Task: estimate the SevenNet-0 (machine-learned potential) result for the point defect Au_{Pt} in La2PtCu3 (space group Fmmm) (1 in 6).
Answer: substitution energy E_sub 0.61 eV

Task: estimate the HSEsol result for the (11-20) facet of Fe2Co (space group P-6m2) (3.6 Å film) (remark: doubtful: the cells may differ in a second way, such as a distortion that only some of them made, so their differences needn't come from the stated change).
Answer: total magnetic moment per atom 2.70 μ_B/atom

Q: What does HSE06 give for Au substituting for B in cubic BAs (space group F-43m) (1 in 27) (remark: doubtful: it includes the strain energy of another functional's geometry)?
A: The substitution energy E_sub is 4.03 eV.

Task: estimate the PET-MAD-S 1.6 (machine-learned potential) result for ScTi2N3 (space group Immm).
Answer: ΔH_f -2.07 eV atom⁻¹

Task: estimate the r2SCAN result for the (100) surface of NbW4Mo (space group C2/m) (3.9 Å film).
Answer: surface energy σ 3.54 J m⁻²

Task: estimate the r2SCAN+rVV10 result for the (101) facet of Zr5AlPb2 (space group I4/mcm) (12.3 Å film) (remark: doubtful: it includes the strain energy of another functional's geometry).
Answer: surface energy σ 1.80 J m⁻²

Q: What does r2SCAN give for Cs5F4Cl (space group C2/m)?
A: The electron band mass is 0.42 mₑ.

Task: estimate the PBEsol result for Ag substituting for Zn in SrZnGa (space group P63/mmc) (1 in 8).
Answer: average of the 3 shortest interatomic distances from the doping site 2.674 Å and volume change per atom 1.112 %

Task: estimate the r2SCAN result for the (110) facet of Sc3ZrPd2 (space group P4/mmm) (9.3 Å film) (remark: doubtful).
Answer: density of states within about 0.2 eV of the Fermi energy 0.744 states/eV per atom

Task: estimate the r2SCAN result for the neutral point defect Bi_{i} in Rh3Bi2S2 (space group I213) (28-atom cell).
Answer: density of states within about 0.4 eV of the Fermi energy 0.469 states/eV per atom

Q: What does r2SCAN+SOC give for PtPd3P (space group C2/m) (remark: doubtful: it includes the strain energy of another functional's geometry)?
A: The ΔH_f is -0.40 eV atom⁻¹.

Q: What does HSE06 give for the point defect Al_{Si} in Mo6GaSi (space group Pm-3) (1 in 4)?
A: The density of states within about 0.4 eV of the Fermi energy is 0.383 states/eV per atom.

Q: What does r2SCAN give for the (10-10) facet of RuAl6Si2 (space group P-62m) (17.5 Å film)?
A: The calculated energy gap is 0.00 eV.

Q: What does MACE-MPA-0 (machine-learned potential) give for the (100) surface of CaMgCu (space group Pbcm) (5.7 Å film)?
A: The surface energy σ is 0.55 J m⁻².

Q: What does vdW-DF3-opt2 give for KRbNbBr2I4 (space group C2)?
A: The density of states within about 0.4 eV of the Fermi energy is 0.775 states/eV per atom.

Q: What does PET-OMat-S (machine-learned potential) give for the (001) surface of Sr3Cu2Ge3 (space group Cmcm) (7.9 Å film)?
A: The surface energy σ is 0.82 J m⁻².